First-principles data

## LiGeBO3 in P21, monoclinic
HSE06 results
computed smallest direct gap: 5.17 eV
density ρ: 2.79 g/cm3

## AlGaCaSe4 in I-4, tetragonal
HSE06 results
computed smallest direct gap: 3.72 eV
density ρ: 3.96 g/cm3

## AgTe3I in Pmna, orthorhombic
HSE06 results
computed smallest direct gap: 1.58 eV

## Na2HF4 in P2/m, monoclinic
r2SCAN+rVV10 results
computed smallest direct gap: 2.27 eV

## MoNa2O3 in C2/m, monoclinic
r2SCAN results
computed smallest direct gap: 0.45 eV

## Os3Sb2As4 in P21/c
HSE06 results
computed smallest direct gap: 1.45 eV

## TiScLiO4 in Cm, monoclinic
HSE06 results
computed smallest direct gap: 4.75 eV

## ZnGaBS4 in I-4
r2SCANh results
computed smallest direct gap: 3.83 eV
density ρ: 3.48 g/cm3
ΔE vs. competing phases: 12 meV/atom

## CdMgCs2Br6 in Fm-3m, cubic
HSE06 results
computed smallest direct gap: 2.86 eV

## paralstonite BaCaC2O6
PBE0 results
computed smallest direct gap: 6.91 eV
density ρ: 3.66 g/cm3
ΔE vs. competing phases: 8 meV/atom
experiment: density 3.6 g/cm³ (paralstonite)

## Na2RbBO3 in Pmmn, orthorhombic
HSE06 results
computed smallest direct gap: 3.36 eV

## thorium brannerite (Ti2ThO6)
PBE results
computed smallest direct gap: 3.25 eV

## Rb2SbBrCl4 in Cm, monoclinic
HSE06 results
computed smallest direct gap: 4.30 eV

## MgBa2P2 in Cmc21, orthorhombic
HSE06 results
computed smallest direct gap: 1.81 eV
density ρ: 3.94 g/cm3
ΔE vs. competing phases: -31 meV/atom

## FeO2H2F in C2221, orthorhombic
HSE06 results
computed smallest direct gap: 4.67 eV

## Mn6MgCa2P6 in R-3, rhombohedral
r2SCAN+rVV10 results
computed smallest direct gap: 0.93 eV